- β-carborundum, Te–vacancy pair moving on the Si sublattice, path: the lowest for long-range travel, charge +1: DFT-r2SCAN (remark: a rival form or path lies close; not checked against measurements) ΔV_m (> 0 if the migration barrier rises under compression) 12.6 Å^3, strain derivative of the migration barrier for biaxial strain in the (001) plane (tensile positive), minimum over orientations -359 meV/%, maximum ∂E_m/∂ε_biax over orientations, (001) plane, tensile strain positive -91 meV/%, minimum strain derivative of the migration barrier over orientations, uniaxial stress along [110] (tensile strain positive) -191 meV/%, (∂E_m/∂ε)_max over orientations, uniaxial stress along [110], tension positive 19 meV/%
- zincblende zinc(II) sulfide (space group No. 216), Mg_i diffusion, path: the lowest for long-range travel, charge +2: DFT-r2SCAN (remark: a rival form or path lies close; not checked against measurements) ΔV_m (> 0 if the migration barrier rises under compression) 2.7 Å^3, slope of migration energy vs. tensile biaxial strain in the (001) plane -11 meV/%, minimum strain derivative of the migration barrier over orientations, uniaxial stress along [110] (tensile strain positive) -22 meV/%, (∂E_m/∂ε)_max over orientations, uniaxial stress along [110], tension positive 12 meV/%
- diamond (carbon), Ru_i diffusion, path: the lowest for long-range travel, charge 0: DFT-HSE06 (remark: a change of spin could lower the barrier; a rival form or path lies close; the same calculation in r2SCAN missed its lab check) ΔV_m (> 0 if the migration barrier rises under compression) 0.8 Å^3, strain derivative of the migration barrier for biaxial strain in the (001) plane (tensile positive), minimum over orientations -351 meV/%, maximum ∂E_m/∂ε_biax over orientations, (001) plane, tensile strain positive 191 meV/%, minimum strain derivative of the migration barrier over orientations, uniaxial stress along [110] (tensile strain positive) -204 meV/%, (∂E_m/∂ε)_max over orientations, uniaxial stress along [110], tension positive 176 meV/%
- bromellite (beryllium monoxide), Sb_i diffusion, path: the lowest for long-range travel within one plane, charge -1: DFT-PBEsol (remark: a rival form or path lies close; not checked against measurements) ΔV_m (> 0 if the migration barrier rises under compression) 0.9 Å^3, slope of migration energy vs. tensile biaxial strain in the (001) plane 135 meV/%, minimum strain derivative of the migration barrier over orientations, uniaxial stress along [100] (tensile strain positive) 1 meV/%, (∂E_m/∂ε)_max over orientations, uniaxial stress along [100], tension positive 98 meV/%
- face-centered cubic gold, Zn–vacancy pair moving on the Au sublattice, path: the lowest for long-range travel: DFT-r2SCAN (remark: a rival form or path lies close; the same calculation in PBEsol missed its lab check) ΔV_m (> 0 if the migration barrier rises under compression) 2.2 Å^3, strain derivative of the migration barrier for biaxial strain in the (111) plane (tensile positive), minimum over orientations -24 meV/%, maximum ∂E_m/∂ε_biax over orientations, (111) plane, tensile strain positive 12 meV/%, minimum strain derivative of the migration barrier over orientations, uniaxial stress along [100] (tensile strain positive) -34 meV/%, (∂E_m/∂ε)_max over orientations, uniaxial stress along [100], tension positive 15 meV/%
- ZB gallium monoarsenide, Ag_i diffusion, path: the lowest for long-range travel, charge +1: DFT-PBEsol (remark: a rival form or path lies close; the same calculation in r2SCAN missed its lab check) ΔV_m (> 0 if the migration barrier rises under compression) 4.0 Å^3, slope of migration energy vs. tensile biaxial strain in the (001) plane -19 meV/%, minimum strain derivative of the migration barrier over orientations, uniaxial stress along [110] (tensile strain positive) -21 meV/%, (∂E_m/∂ε)_max over orientations, uniaxial stress along [110], tension positive 3 meV/%
- fluorite calcium difluoride, Ga_i diffusion, path: the lowest for long-range travel, charge +1: DFT-r2SCAN (remark: a rival form or path lies close; not checked against measurements) ΔV_m (> 0 if the migration barrier rises under compression) 10.3 Å^3, strain derivative of the migration barrier for biaxial strain in the (001) plane (tensile positive), minimum over orientations -112 meV/%, maximum ∂E_m/∂ε_biax over orientations, (001) plane, tensile strain positive -59 meV/%, minimum strain derivative of the migration barrier over orientations, uniaxial stress along [110] (tensile strain positive) -66 meV/%, (∂E_m/∂ε)_max over orientations, uniaxial stress along [110], tension positive 26 meV/%